* ZrSiTe (space group P4/nmm): PBEsol + spin-orbit coupling intrinsic resistivity at 300 K 30 uOhm cm
* CaCd2Sb2 (space group P-3m1): r2SCAN+rVV10 phonon free energy at 50 K 18 meV per atom, phonon free energy at 100 K 11 meV per atom, phonon free energy at 200 K -19 meV per atom, phonon free energy at 298 K -60 meV per atom, phonon free energy at 600 K -230 meV per atom, phonon free energy at 1000 K -516 meV per atom
* TiCoRuAl (space group F-43m), free carriers (electrons): HSE06 + spin-orbit coupling S (300 K, doping 1e+18 cm⁻³) -666 uV/K, S (300 K, doping 1e+19 cm⁻³) -467 uV/K, S (300 K, doping 1e+20 cm⁻³) -270 uV/K, S (300 K, doping 1e+21 cm⁻³) -89 uV/K
* BiRuS (space group P21/c), 600 K: r²SCAN phonon thermal conductivity along the a axis 7.8 W m-1 K-1, b-direction phonon thermal conductivity kph 7.0 W m-1 K-1, lattice thermal conductivity along the c axis 7.6 W m-1 K-1